We ran rev-vdW-DF2 on adsorbed CHNHC on Ni(111) and found that its net charge of the adsorbed species by Bader analysis is -0.58 e, its ΔΦ upon adsorption (1 adsorbate per 0.85 nm²) is -0.87 eV and its largest harmonic frequency of the adsorbed species is 3329 cm⁻¹.
We ran rev-vdW-DF2//r²SCAN+rVV10 on the reaction OH* + benzotriazole → C6H4N3* + H2O on amorphous HfO$_2$ with 6.7 OH per 100 Å² of surface (supercell area of 1.19 nm²) (remark: r2SCAN+rVV10 missed its lab check on barriers; a lower path may exist; one patch of a glass that a learned potential made; other bonds change too) and found that its energy barrier with respect to the adsorbed state is 0.41 eV and its transition-state energy referenced to the reactants at infinite separation is -0.99 eV.
We ran r2SCAN meta-GGA on the N$_2$ interstitial in amorphous In-Ga oxide with a cation ratio of In:Ga = 2:1 (q = 0, N$_2$ molecule with no N–metal bonds) (remark: a learned potential made the glass) and found that its length of the N-N bond is 1.093 angstrom, its highest local vibrational mode frequency of the defect (harmonic, frozen host) is 2389 cm⁻¹ and its average Bader charge of those N atoms is -0.05 e.
When N migration by the interstitial mechanism in IrAl (Pm-3m) (under 1 bar of N2, as if the solution stayed dilute and no compound formed) is calculated with r²SCAN+rVV10 + harmonic transition-state theory on rescaled r²SCAN geometries and vibrations (remark: not checked against measurements; the real crystal is probably full of vacancies, unlike this ideal one), the log10 P (permeability in atoms/m/s, T = 100 °C) is -33.3, the log10 P (permeability in atoms/m/s, T = 400 °C) is -10.2 and the log10 P (permeability in atoms/m/s, T = 800 °C) is 0.5.
When solid Hf(C8H14NO2)2(OtBu)2 (C8H14NO2 has SMILES CC1(C)COC(C(C)(C)[O-])=N1) (molecular crystal, space group P21/c, Z = 4 in the primitive cell) is calculated with rev-vdW-DF2, the ⟨Hf–O⟩ is 2.009 angstrom, the ⟨Hf–N⟩ is 2.367 angstrom, the closest intermolecular C···H contact is 2.72 angstrom, the shortest intermolecular H···H distance is 2.22 angstrom and the closest intermolecular O···H contact is 2.65 angstrom.
When an O atom (neighbours Ga at 1.88 Å (which has 5 O), In at 2.10 Å (5 O), In at 2.18 Å (6 O)) in amorphous In-Ga-Zn-O (In:Ga:Zn = 1:3:2) (pristine, quenched model 3, 1 eV broadening, energies calibrated against the measured ZnO peak) is calculated with r²SCAN with a full core hole (remark: such values missed their lab check; a learned potential made the glass), the photon energy at which the O K-edge absorption cross section first reaches 0.25 Mb is 531.84 eV, the O K-edge absorption centroid position in the 528–548 eV window is 538.39 eV, the position of the 1st of 3 absorption peaks at the O K edge is 533.6 eV, the O K-edge absorption peak energy (2nd of 3 peaks) is 538.1 eV and the O K-edge absorption peak energy (3rd of 3 peaks) is 540.1 eV.
When the polar o-phase of Hf$_{0.5}$Zr$_{0.5}$O$_2$ (space group Pca2_1) doped with Mo at 12.5% of cation sites and charge-balanced by vacancies on 6.25% of cation sites (zero stress, single Zr$_{14}$Hf$_{12}$Mo$_4$O$_{64}$ SQS, homogeneous polarization switching via Pbcm, O ions crossing the cation planes) is calculated with DFT (PBEsol) (remark: not checked against measurements), the activation barrier for ferroelectric switching is 164.3 meV per formula unit, the relative energy of the reversed state (initial state = 0, dopants not redistributed) is -3.5 meV per formula unit and the spontaneous polarisation along c, taken as half the switched charge is 82.6 μC/cm2.
We ran r²SCAN+rVV10 on Mo_i within the layer of freestanding monolayer MoS$_2$ (2H phase) under a biaxial compressive strain of 2% (remark: the same atoms are lower as another defect; such values missed their lab check) and found that its trap level E$_t$ − E$_v$ (+/0) is 0.13 eV, its trap depth E$_c$ − E$_t$ (+/0) is 1.90 eV, its (+1/0) charge transition level relative to the vacuum level is -5.98 eV, its trap level E$_t$ − E$_v$ (0/-) is 2.06 eV, its trap depth E$_c$ − E$_t$ (0/-) is -0.03 eV and its (0/-1) charge transition level relative to the vacuum level is -4.04 eV.
We ran r²SCAN on r²SCAN+rVV10 geometries on a surface Ru atom (bonded to 9 Ru, and to N and Ta of the adsorbate; 0.2 Å above the adsorbate-free surface's top heavy atom; one of 3 alike) beside the adsorbed product of the step Ta(NMe2)5 → Ta(NMe2)4* + NMe2* on clean Ru(0001) surface (θ = 0.99 nm⁻²) (remark: the product may have lower forms) and found that its net Bader charge of the ruthenium atom in the ground state is -0.01 e and its Ru Bader charge (core-hole state, incl. hole charge) is -0.27 e.
When the ligand transfer F* + TiCl4 → Cl* + TiFCl3, which hands Cl to a top Al atom (originally bonded to 2 O and 2 F) on amorphous Al2O3 with 7.2 F per nm² (1.11 nm² cell) is calculated with rev-vdW-DF2//r²SCAN+rVV10 (remark: not checked against measurements; one patch of a glass that a learned potential made; the surface is metastable, as it has a lower form), the adsorption energy E$_{ads}$ prior to reaction, with negative values for exothermic adsorption is -0.70 eV, the net reaction energy including product desorption, relative to the separated reactants is 0.04 eV, the energy of the adsorbed products relative to the separated reactants, before desorption is -0.71 eV and the desorption energy of the volatile product is 0.75 eV.
When an In atom (bonded to 6 O; 3.53 Å from the defect) at interstitial H (charge -1; as H on metal; nearest metals Zn at 1.7 Å, In at 1.9 Å, In at 2.8 Å, Zn at 3.0 Å and Zn at 3.2 Å) in amorphous In-Ga-Zn-O (In:Ga:Zn = 3:1:2) is calculated with LAK on r²SCAN geometries (remark: such values missed their lab check, which had only other elements; a learned potential made the glass; usually not the lowest form at this charge; includes a lasting rearrangement of the glass), the ¹¹⁵In quadrupolar coupling constant C_Q is 83 MHz.
When As on Si's site next to a vacancy of Si in diamond cubic Si (Fd-3m) (charge 0, spin 1/2, about Cs symmetry) is calculated with PBEsol on HSE06 geometries, the total spin population on the As atoms is 0.01 electrons and the total spin population on the Si atoms is 0.99 electrons.